DFT results

WMoRu6 (P-6m2), +1% biaxial strain in the (0001) plane
functional: DFT-PBE
density of states within about 0.2 eV of the Fermi energy: 1.010 states/eV per atom

BiPb2TaO6 (Amm2, orthorhombic)
functional: DFT-PBE
m_e*: 0.61 m_0